Simulation summary

compound & system & method & remark & result \\
\hline
hydroxylated monoclinic HfO2(001) surface (7.6 bridging OH/nm²) & Cl atom (bonded to B, and to Hf of the surface) of intact adsorbed BCl3, adsorbed at an areal density of 0.95/nm² & r²SCAN ΔSCF on r²SCAN+rVV10 geometries & not checked against measurements & Cl 2p3/2 core-level shift (CLS) from the line of Cl bound to B in gas-phase BCl3 -2.50 eV; initial-state component of the Cl 2p3/2 binding energy shift with respect to Cl bound to B in gaseous BCl3 -0.89 eV; Cl 2p3/2 core-level shift minus its initial-state part, relative to Cl bonded to B in gas-phase BCl3 -1.61 eV \\
zinc blende silicon carbide & C–C defect pair (C_Si–C_Si), 3C polytype, charge +2, Cs symmetry, local vibrational mode: the 5th highest of 6, mostly of atoms other than the defect's C and C, in a phonon gap & r2SCAN & its lab check passed, but had no case like this; the structure may be metastable in r2SCAN & ω_harm 697 1/cm \\
6-atom Zn cluster on TiN(111) terminated by a complete NH layer at the positions of the next N layer & most stable structure located, not reacted with the substrate & PBEsol & the same calculation in r2SCAN+rVV10 missed its lab check; an idealized termination & binding energy per atom relative to isolated adatoms (positive = bound) 0.45 eV; binding energy of one atom to the rest of the adsorbed cluster, relative to an isolated adatom (positive if bound) 0.35 eV; energy per atom relative to the bulk metal 1.00 eV; binding energy per atom relative to free atoms (positive = bound) 0.58 eV \\
amorphous mixed oxide of indium, gallium and zinc in the atomic proportions 1:1:4 & Zn atom (bonded to 4 O at 1.93 to 2.13 Å), quenched, defect-free, sample ID 6 & LAK on r²SCAN geometries & such values missed their lab check; a learned potential made the glass & electric quadrupole interaction constant C_Q(⁶⁷Zn) 29.4 MHz \\
amorphous mixed oxide of indium, gallium and zinc in the atomic proportions 3:2:1 & O atom (bonded to 3 Ga; to 1 In and 2 Ga without the defect; 1.60 Å from the defect) at interstitial H (charge -1; as a hydroxyl; nearest metals Ga at 2.4 Å, In at 2.7 Å, Ga at 2.8 Å, Ga at 3.0 Å and Ga at 3.0 Å) & LAK on r²SCAN geometries & such values missed their lab check; a learned potential made the glass; metals trap two of the electrons, and in HSE06 such forms are almost never as stable as charge +1 & oxygen-17 quadrupolar coupling C_Q -3.04 MHz \\
amorphous mixed oxide of indium, gallium and zinc in the atomic proportions 10:1:1 & O atom (bonded to 4 In; 3.44 Å from the defect) at an O vacancy holding two H (charge +2; as one H on metal and a hydroxyl; the missing O was bonded to 3 In and 1 Ga; nearest metals Ga at 1.8 Å, In at 2.2 Å, In at 2.5 Å, In at 2.8 Å and In at 3.6 Å) & r2SCAN & such values missed their lab check; a learned potential made the glass; includes a lasting rearrangement of the glass & oxygen-17 quadrupolar coupling C_Q -3.19 MHz; electric field gradient asymmetry parameter 0.10 \\
wurtzite-phase Ga0.67Sc0.33N (0001) layer between two grounded Zr-terminated ZrB2 (0001) contacts & 8 cation layers, chemically ordered alloy with zigzag chains of the minority cation, AlB2-structured ZrB2 strained to fit the film, single ferroelectric domain & LDA on r²SCAN+rVV10 geometries & the same calculation in r2SCAN+rVV10 missed its lab check; an interface reacted; carriers spilled into the film in r2SCAN+rVV10, so barriers and fields reflect a pinned band edge, not the interface; includes any change in the interface's bonding & electron barrier change ΔΦ_n upon polarization switching (away from the electrode minus toward it) -1.70 eV \\
the intermediate in the aqueous cleavage of the Mo-O bond of MoO2(OH)-OMoO2OH (a cluster model of MoO3) by HF2⁻ & no further explicit waters, etchant at 1 mol/L, a path on which the metal first binds the new group; at this point: with the bond whole and a new group other than water on the metal & ωB97M-V/SMD//B3LYP-D4 & - & Mo–O(leaving group) Wiberg bond index 0.83; central Mo atomic charge (IAO) 1.97 e; IAO atomic charge on the departing O atom -0.82 e; Wiberg bond index of the newly formed Mo–F bond 0.60 \\